monoclinic intermetallic Ba3Ca2Au4 (space group C2/m) was studied in r²SCAN, where its elastic stiffness constant C46 equals 5.0 GPa.

Within r²SCAN, tetragonal CaNiGeH (space group P4/nmm) is found to have an elastic stiffness constant C11 of 127 GPa, an elastic stiffness constant C12 of 26.0 GPa, an elastic stiffness constant C13 of 40.6 GPa, an elastic stiffness constant C33 of 69.5 GPa, an elastic stiffness constant C44 of 45.5 GPa and an elastic stiffness constant C66 of 28.1 GPa.

SrCaMgSbAs (space group Cmc21) was studied in r2SCAN+rVV10, where its elastic stiffness constant C44 equals 21.1 GPa, its elastic stiffness constant C55 equals 35.0 GPa and its elastic stiffness constant C66 equals 39.3 GPa.

Within r2SCAN+rVV10, monoclinic C8H12Li2N2O13 (space group P21/m) is found to have an elastic stiffness constant C44 of 33.9 GPa, an elastic stiffness constant C55 of 19.4 GPa, an elastic stiffness constant C66 of 14.5 GPa, an elastic stiffness constant C15 of 7.0 GPa, an elastic stiffness constant C25 of 22.7 GPa and an elastic stiffness constant C35 of 24.1 GPa.

Within r²SCAN, tetragonal intermetallic SrNiGa3 (space group I4mm) is found to have an elastic stiffness constant C11 of 126 GPa, an elastic stiffness constant C12 of 23.1 GPa, an elastic stiffness constant C13 of 59.1 GPa, an elastic stiffness constant C33 of 119 GPa, an elastic stiffness constant C44 of 42.5 GPa and an elastic stiffness constant C66 of 30.7 GPa.

Within r²SCAN, ScGa2 (space group Imma) is found to have an elastic stiffness constant C11 of 167 GPa, an elastic stiffness constant C12 of 64.1 GPa, an elastic stiffness constant C13 of 74.2 GPa, an elastic stiffness constant C22 of 153 GPa, an elastic stiffness constant C23 of 41.8 GPa and an elastic stiffness constant C33 of 136 GPa.

monoclinic K(H2SO4)(HSO4) (space group P21/c) was studied in r²SCAN, where its elastic stiffness constant C46 equals -0.5 GPa.

Within r2SCAN+rVV10, triclinic C8H12ClCu (space group P-1) is found to have an elastic stiffness constant C11 of 15.8 GPa, an elastic stiffness constant C12 of 5.3 GPa, an elastic stiffness constant C13 of 10.9 GPa, an elastic stiffness constant C22 of 23.6 GPa, an elastic stiffness constant C23 of 5.3 GPa and an elastic stiffness constant C33 of 15.2 GPa.

monoclinic KCeCl5 (potassium cerium chloride) (space group C2/c) was studied in r2SCAN+rVV10, where its elastic stiffness constant C46 equals -2.4 GPa.

triclinic Ca2CrF8 (calcium chromium fluoride) (space group P-1) was studied in r2SCAN+U, where its elastic stiffness constant C11 equals 152 GPa, its elastic stiffness constant C12 equals 47.6 GPa, its elastic stiffness constant C13 equals 40.1 GPa, its elastic stiffness constant C22 equals 114 GPa, its elastic stiffness constant C23 equals 62.9 GPa and its elastic stiffness constant C33 equals 108 GPa.

Within r2SCAN+rVV10, triclinic C16H20CaO12P2 (space group P-1) is found to have an elastic stiffness constant C24 of -2.1 GPa, an elastic stiffness constant C25 of -1.7 GPa, an elastic stiffness constant C26 of 0.0 GPa, an elastic stiffness constant C34 of -2.8 GPa, an elastic stiffness constant C35 of -14.6 GPa and an elastic stiffness constant C36 of 0.5 GPa.

CaMo2O2(PO4)2 (space group C2/c) was studied in r2SCAN+U, where its elastic stiffness constant C46 equals -8.4 GPa.